Computed values

monoclinic Ba$_2$InPt$_2$ (C2/c, monoclinic)
functional: MACE-MPA-0 (machine-learned potential)
remark: without LO-TO splitting
top zone-centre optical mode: 123 1/cm

monoclinic CsLiPbSe$_2$ (C2/m, monoclinic)
functional: PET-OMAD-S+D3(BJ) (machine-learned potential)
remark: without LO-TO splitting
top zone-centre optical mode: 365 1/cm

orthorhombic Au$_8$Hf$_2$Zn (Immm, orthorhombic)
functional: PET-OMat-S (machine-learned potential)
remark: without LO-TO splitting
top zone-centre optical mode: 210 1/cm

cubic O$_6$Ra$_2$TaTl (Fm-3m, cubic)
functional: PET-MAD-S 1.6 (machine-learned potential)
remark: without LO-TO splitting
top zone-centre optical mode: 743 1/cm